DFT results

crystal	symmetry	system	method	remark	static dielectric constant ε0
LuYO₃	P3m1	uniaxially strained by +2.4% along [0001]	DFT-PBEsol	-	20.1
ordered W₀.₅Mo₀.₅SSe	P3m1	+2.4% isotropic strain within the (0001) plane	PBE+D3(BJ)	doubtful	13.5